DFT results

* diamond cubic Si (space group Fd-3m), B on Si's site next to interstitial Ni, charge 0, spin 1/2, about Cs symmetry, nucleus: Si with 4 Si at 2.35 to 2.37 Å, 4.68 Å from the atom with the most spin: DD-PBE0 on HSE06 geometries (remark: another electronic state than HSE06's; the isotropic part lacks core polarization) isotropic hyperfine interaction with the ²⁹Si nucleus -0.49 MHz, ²⁹Si anisotropic HFCC A_aniso (A∥ = A_iso + 2A_aniso) -2.14 MHz
* 4H-silicon carbide (space group P6_3mc, No. 186), (As_Si–Mg_Si) defect complex, 4H polytype, charge +1, spin 1, on the hexagonal site of Si and the quasi-cubic site of Si, about Cs symmetry, nucleus: Si with 4 C at 1.86 to 1.90 Å, 1.86 Å from the atom with the most spin: hybrid DFT (HSE06) (remark: the isotropic part lacks core polarization) isotropic hyperfine interaction with the ²⁹Si nucleus 14.9 MHz, ²⁹Si anisotropic HFCC A_aniso (A∥ = A_iso + 2A_aniso) 0.14 MHz